DFT results

amorphous Na2Si2O5, reaction Na-O + H2O → Na-OH + H-O of one molecule with one Na-O bond, at one 2.23 Å bond picked as typical, with the attacked Na bonded to 5 O, and the leaving O to 1 Si and 3 Na at angles of 97°, 97° and 134° to the bond, at the transition state by r2SCAN+rVV10 (remark: a learned potential made the glass; other bonds change too; the attacked bond doesn't fully break) → Bader charge on the attacked Na atom 0.87 e, Bader charge of the leaving oxygen -1.46 e, QTAIM charge of the molecule's O atom -1.38 e, Bader charge q(H) of the transferred atom 0.62 e